Computed values

r²SCAN run on NbW₂Mo₃ (Imma) finished: volume-normalized absorption cross section of a small nanosphere in water (400–700 nm) = 10 μm²/μm³, volume-normalized absorption cross section of a small nanosphere in water (700–1350 nm) = 4.1 μm²/μm³
r²SCAN run on TiRhCuZn (I4̄m2) finished: volume-normalized absorption cross section of a small nanosphere in water (400–700 nm) = 11 μm²/μm³, volume-normalized absorption cross section of a small nanosphere in water (700–1350 nm) = 3.8 μm²/μm³
r²SCAN run on CuAuGa (Ama2) finished: volume-normalized absorption cross section of a small nanosphere in water (400–700 nm) = 16 μm²/μm³, volume-normalized absorption cross section of a small nanosphere in water (700–1350 nm) = 3.3 μm²/μm³
r²SCAN run on Pt₂O₃ (Cmmm) finished: volume-normalized absorption cross section of a small nanosphere in water (400–700 nm) = 17 μm²/μm³, volume-normalized absorption cross section of a small nanosphere in water (700–1350 nm) = 6.1 μm²/μm³
r²SCAN run on Hf₂Si (Pnma) finished: volume-normalized absorption cross section of a small nanosphere in water (400–700 nm) = 13 μm²/μm³, volume-normalized absorption cross section of a small nanosphere in water (700–1350 nm) = 4.6 μm²/μm³
r²SCAN run on MgZrRh₂ (P4/mmm) finished: volume-normalized absorption cross section of a small nanosphere in water (400–700 nm) = 17 μm²/μm³, volume-normalized absorption cross section of a small nanosphere in water (700–1350 nm) = 4.7 μm²/μm³
r²SCAN run on CaPtSi₂ (Cmcm) finished: volume-normalized absorption cross section of a small nanosphere in water (400–700 nm) = 21 μm²/μm³, volume-normalized absorption cross section of a small nanosphere in water (700–1350 nm) = 8.9 μm²/μm³
r²SCAN run on Y12Ni6P (Im-3) finished: volume-normalized absorption cross section of a small nanosphere in water (400–700 nm) = 15 μm²/μm³, volume-normalized absorption cross section of a small nanosphere in water (700–1350 nm) = 6.2 μm²/μm³
r²SCAN run on CaMg₂Al₂ (I4/mmm) finished: volume-normalized absorption cross section of a small nanosphere in water (400–700 nm) = 16 μm²/μm³, volume-normalized absorption cross section of a small nanosphere in water (700–1350 nm) = 4.8 μm²/μm³
r²SCAN run on Ag₂AuZn₇ (Cm) finished: volume-normalized absorption cross section of a small nanosphere in water (400–700 nm) = 12 μm²/μm³, volume-normalized absorption cross section of a small nanosphere in water (700–1350 nm) = 2.6 μm²/μm³
r2SCAN+U run on Mn₂AsO₆ (P4₂/mnm) finished: volume-normalized absorption cross section of a small nanosphere in water (400–700 nm) = 12 μm²/μm³, volume-normalized absorption cross section of a small nanosphere in water (700–1350 nm) = 11 μm²/μm³
r²SCAN run on CoZn (Pmma) finished: volume-normalized absorption cross section of a small nanosphere in water (400–700 nm) = 16 μm²/μm³, volume-normalized absorption cross section of a small nanosphere in water (700–1350 nm) = 3.9 μm²/μm³
r²SCAN run on Mg7Au2Sn (I4/mmm) finished: volume-normalized absorption cross section of a small nanosphere in water (400–700 nm) = 11 μm²/μm³, volume-normalized absorption cross section of a small nanosphere in water (700–1350 nm) = 5.4 μm²/μm³
r²SCAN run on CaAgGa₄ (Cmcm) finished: volume-normalized absorption cross section of a small nanosphere in water (400–700 nm) = 11 μm²/μm³, volume-normalized absorption cross section of a small nanosphere in water (700–1350 nm) = 2.5 μm²/μm³
r2SCAN+rVV10 run on HgGeSe (P21/m) finished: volume-normalized absorption cross section of a small nanosphere in water (400–700 nm) = 10 μm²/μm³, volume-normalized absorption cross section of a small nanosphere in water (700–1350 nm) = 4.1 μm²/μm³
r²SCAN run on CaLaPdAg (F4̄3m) finished: volume-normalized absorption cross section of a small nanosphere in water (400–700 nm) = 25 μm²/μm³, volume-normalized absorption cross section of a small nanosphere in water (700–1350 nm) = 11 μm²/μm³
r²SCAN run on IrCuSn₂ (P3̄m1) finished: volume-normalized absorption cross section of a small nanosphere in water (400–700 nm) = 15 μm²/μm³, volume-normalized absorption cross section of a small nanosphere in water (700–1350 nm) = 5.9 μm²/μm³
r²SCAN run on Zr₂TaRh (P4/mmm) finished: volume-normalized absorption cross section of a small nanosphere in water (400–700 nm) = 16 μm²/μm³, volume-normalized absorption cross section of a small nanosphere in water (700–1350 nm) = 3.9 μm²/μm³
r²SCAN run on Hf₄IrCu (Cmmm) finished: volume-normalized absorption cross section of a small nanosphere in water (400–700 nm) = 14 μm²/μm³, volume-normalized absorption cross section of a small nanosphere in water (700–1350 nm) = 4.7 μm²/μm³
r²SCAN run on Ca₂Ag₂Sn (C2/c) finished: volume-normalized absorption cross section of a small nanosphere in water (400–700 nm) = 24 μm²/μm³, volume-normalized absorption cross section of a small nanosphere in water (700–1350 nm) = 4.4 μm²/μm³
r²SCAN run on Hf₂MnAu (P4/mmm) finished: volume-normalized absorption cross section of a small nanosphere in water (400–700 nm) = 20 μm²/μm³, volume-normalized absorption cross section of a small nanosphere in water (700–1350 nm) = 5.5 μm²/μm³
r²SCAN run on MgAg₂Au₃ (Cmmm) finished: volume-normalized absorption cross section of a small nanosphere in water (400–700 nm) = 28 μm²/μm³, volume-normalized absorption cross section of a small nanosphere in water (700–1350 nm) = 1.6 μm²/μm³
r²SCAN run on Ba₂Ag₂In₃ (C2/m) finished: volume-normalized absorption cross section of a small nanosphere in water (400–700 nm) = 20 μm²/μm³, volume-normalized absorption cross section of a small nanosphere in water (700–1350 nm) = 5.5 μm²/μm³
r²SCAN run on CaLaMg₁₀ (Pmmm) finished: volume-normalized absorption cross section of a small nanosphere in water (400–700 nm) = 15 μm²/μm³, volume-normalized absorption cross section of a small nanosphere in water (700–1350 nm) = 3.8 μm²/μm³
r²SCAN run on Zr₄N (Cmce) finished: volume-normalized absorption cross section of a small nanosphere in water (400–700 nm) = 16 μm²/μm³, volume-normalized absorption cross section of a small nanosphere in water (700–1350 nm) = 4.7 μm²/μm³
r²SCAN run on ordered LaMg₀.₅Zn₁.₅Pd₂ (P4̄m2) finished: volume-normalized absorption cross section of a small nanosphere in water (400–700 nm) = 25 μm²/μm³, volume-normalized absorption cross section of a small nanosphere in water (700–1350 nm) = 4.8 μm²/μm³
r²SCAN run on Sc₄MgCu₃ (Pmmm) finished: volume-normalized absorption cross section of a small nanosphere in water (400–700 nm) = 24 μm²/μm³, volume-normalized absorption cross section of a small nanosphere in water (700–1350 nm) = 9.1 μm²/μm³
r²SCAN run on W₂Mn₃Si (P6₃/mmc) finished: volume-normalized absorption cross section of a small nanosphere in water (400–700 nm) = 11 μm²/μm³, volume-normalized absorption cross section of a small nanosphere in water (700–1350 nm) = 3.6 μm²/μm³
r²SCAN run on Y₃Pd₂Ga₄ (C2/m) finished: volume-normalized absorption cross section of a small nanosphere in water (400–700 nm) = 19 μm²/μm³, volume-normalized absorption cross section of a small nanosphere in water (700–1350 nm) = 4.0 μm²/μm³
r²SCAN run on Cr2CoIr (P4/mmm) finished: volume-normalized absorption cross section of a small nanosphere in water (400–700 nm) = 8.1 μm²/μm³, volume-normalized absorption cross section of a small nanosphere in water (700–1350 nm) = 4.1 μm²/μm³
r²SCAN run on Pd₃Zn (I4/mmm) finished: volume-normalized absorption cross section of a small nanosphere in water (400–700 nm) = 17 μm²/μm³, volume-normalized absorption cross section of a small nanosphere in water (700–1350 nm) = 3.5 μm²/μm³
r²SCAN run on Pd₃Cu₃In₂ (Pmmm) finished: volume-normalized absorption cross section of a small nanosphere in water (400–700 nm) = 22 μm²/μm³, volume-normalized absorption cross section of a small nanosphere in water (700–1350 nm) = 4.3 μm²/μm³